{"compound": "CaHf2GeO7", "space_group": "Cmcm", "method": "r2SCAN meta-GGA", "formation energy from the elements [eV atom⁻¹]": -3.24}
{"compound": "CdAs2O6", "space_group": "P63/mcm", "method": "r2SCAN+rVV10", "mass density [g/cm³]": 5.98, "ΔE vs. competing phases [meV/atom]": 13, "energy of cohesion [eV atom⁻¹]": 4.19}
{"compound": "KRu2Ge5", "space_group": "I4/mcm", "method": "r2SCAN meta-GGA", "formation energy from the elements [eV atom⁻¹]": 0.02}
{"compound": "SrTmCuS3", "space_group": "Cmcm", "method": "r2SCAN meta-GGA", "mass density [g/cm³]": 5.43}
{"compound": "VZn", "space_group": "Cmme", "method": "r2SCAN meta-GGA", "formation energy from the elements [eV atom⁻¹]": -0.07}
{"compound": "NaHfIr4AlSi2", "space_group": "P4/mmm", "method": "r2SCAN meta-GGA", "theoretical band gap [eV]": 0.00}
{"compound": "CsKZnBe2Te4", "space_group": "C2/m", "method": "r2SCAN+rVV10", "bulk elastic modulus [GPa]": 25}
{"compound": "Mg4InPTe4", "space_group": "Cmc21", "system": "carriers: holes", "method": "HSE06 with spin-orbit coupling where it matters, at 300 K", "valence-band DOS effective mass md* from HSE06 [m_e]": 1.08}